Crystal & Space group & Functional & Result \\
\hline
Ca$_{2}$MgCr$_{2}$O$_{8}$·2H$_{2}$O & P$\bar{1}$ & r2SCAN+U shifted to the HSE06 gap & refractive index n at 8° from [100] (λ = 589 nm) 1.91; refractive index at 51° from [001] at a wavelength of 589 nm 1.95; n(589 nm) at 36° from the b axis 2.03 \\
K2Bi8Se13 & C2/m & r2SCAN shifted to the HSE06 gap with spin–orbit coupling & refractive index at 28° from [001] at a wavelength of 589 nm 4.29; index of refraction for b-polarized light (589 nm) 4.69; refractive index n at 26° from [100] (λ = 589 nm) 4.76 \\
Mn$_{3}$Ti$_{3}$Sn$_{2}$O$_{16}$ & Cm & r2SCAN+U shifted to the HSE06 gap & refractive index at 3° from [001] at a wavelength of 589 nm 2.19; refractive index at 589 nm nearly parallel to a* 2.38; index of refraction for b-polarized light (589 nm) 2.40 \\
RbAgPuCl5 & C2/c & r2SCAN+rVV10 shifted to the HSE06 gap & refractive index n at 18° from [100] (λ = 589 nm) 1.70; refractive index at 37° from [001] at a wavelength of 589 nm 1.71; index of refraction for b-polarized light (589 nm) 1.72 \\